Computed values

Formula	Space group	Case	experimental value	Theory	Remark	Theoretical electronic band gap [eV]
ordered Hf0.5Ti0.5O2	C2/m	biaxially strained by +3% in the (010) plane	Hf0.5Ti0.5O2 (orthorhombic, Pbcn): optical gap 3.42 eV (film, as deposited, indirect allowed transition, XPS Hf:Ti 0.48:0.52, optical absorption)	DFT-HSE06	-	4.21
MgCdHfGeO6	R3	-	-	DFT-r2SCAN	-	3.69
WSeTe	P-6m2	P-6m2 chemical order, 7% hetero-pairs	-	DFT-r2SCAN	doubtful: the gap is so narrow that the bands may be crossed or inverted	0.04
ZrNi4Ag	F-43m	same cell size and shape as ZrNi4Zn	-	DFT-PBE	-	0.00